Computed values

We ran r²SCAN on the (11-20) surface of KPF6 [R-3] (11.0 Å film) and found that its E_surf is 0.1 J/m^2. When the (100) facet of MnCoZn2 [I4/mmm] (slab thickness = 7.3 Å) is calculated with GGA-PBEsol, the E_surf is 1.8 J/m^2. We ran GGA-PBEsol on the (010) facet of MgPb2SnSe4 [C2/m] (slab thickness = 8.3 Å) and found that its E_surf is 0.4 J/m^2. We ran HSE on the (010) facet of Ti4Ni2P3 [Amm2] (slab thickness = 10.7 Å) (remark: doubtful: it includes the strain energy of another functional's geometry) and found that its E_surf is 2.3 J/m^2. When the (101) facet of TaRh [P4/mmm] (slab thickness = 9.1 Å) is calculated with GGA-PBEsol (remark: doubtful: the cells may differ in a second way, such as a distortion that only some of them made, so their differences needn't come from the stated change), the E_surf is 2.6 J/m^2. When the (010) facet of Nb2VSe4 [C2/m] (slab thickness = 6.9 Å) is calculated with LDA (remark: not the ground state; doubtful: it includes the strain energy of another functional's geometry), the E_surf is 1.2 J/m^2. We ran r²SCAN on the (001) facet of Sc2MoO6 [P4_2/mnm] (slab thickness = 18.5 Å) and found that its E_surf is 1.4 J/m^2. We ran GGA-PBEsol on the (0001) facet of ScFe6Ge4 [R-3m] (slab thickness = 6.5 Å) (remark: not the ground state) and found that its E_surf is 1.8 J/m^2. We ran LDA on the (010) facet of Co2Ge3 [C2/c] (slab thickness = 9.9 Å) (remark: doubtful: it includes the strain energy of another functional's geometry) and found that its E_surf is 1.3 J/m^2. We ran PET-MAD-S 1.6 (machine-learned potential) on the (110) surface of Ca4YSe5 [I4/mmm] (11.6 Å film) and found that its E_surf is 0.5 J/m^2. We ran HSE03 on the (110) facet of Sc2NbZn [P4/mmm] (slab thickness = 8.7 Å) (remark: doubtful: it includes the strain energy of another functional's geometry) and found that its E_surf is 1.3 J/m^2. When the (11-20) surface of RbFeO6I [P312] (10.1 Å film) is calculated with r²SCAN (remark: doubtful), the E_surf is 0.7 J/m^2. When the (010) facet of NbPd2 [Immm] (slab thickness = 11.7 Å) is calculated with BLYP (remark: doubtful: it includes the strain energy of another functional's geometry), the E_surf is 1.8 J/m^2. We ran HSE on the (110) facet of Ag3Al7 [C2/m] (slab thickness = 11.5 Å) (remark: doubtful: it includes the strain energy of another functional's geometry) and found that its E_surf is 0.9 J/m^2. When the (11-20) facet of Mo2CoNi2Si4 [P-3m1] (slab thickness = 3.8 Å) is calculated with HSE (remark: doubtful: it includes the strain energy of another functional's geometry), the E_surf is 1.8 J/m^2. When the (100) facet of MgGa2SiN4 [I-42m] (slab thickness = 6.8 Å) is calculated with GGA-PBEsol, the E_surf is 3.3 J/m^2. We ran PET-OMat-S (machine-learned potential) on the (10-10) facet of MnCo [P-3m1] (slab thickness = 10.6 Å) and found that its E_surf is 2.5 J/m^2. We ran HSE on the (010) surface of CuPS [Pnma] (5.3 Å film) (remark: doubtful: it includes the strain energy of another functional's geometry) and found that its E_surf is 0.4 J/m^2. We ran HSE03 on the (100) facet of Rh3Cu [I4/mmm] (slab thickness = 7.5 Å) (remark: doubtful: it includes the strain energy of another functional's geometry) and found that its E_surf is 2.2 J/m^2. We ran r²SCAN on the (110) surface of VMn2As [Fm-3m] (4.0 Å film) (remark: doubtful) and found that its E_surf is 0.9 J/m^2. We ran LAK on the (110) surface of LiCaCoH6 [F-43m] (9.4 Å film) (remark: doubtful: it includes the strain energy of another functional's geometry) and found that its E_surf is 0.6 J/m^2. When the (110) facet of Rh2NiGa3 [P4/mmm] (slab thickness = 8.5 Å) is calculated with GGA-PBEsol, the E_surf is 1.3 J/m^2. We ran r2SCAN+rVV10 on the (100) facet of Hf2CoSn [P2_1/m] (slab thickness = 5.4 Å) (remark: doubtful: it includes the strain energy of another functional's geometry) and found that its E_surf is 1.6 J/m^2. When the (001) surface of Rb2TcBr2I4 [C2/m] (12.6 Å film) is calculated with HSE (remark: doubtful: it includes the strain energy of another functional's geometry), the E_surf is 0.0 J/m^2.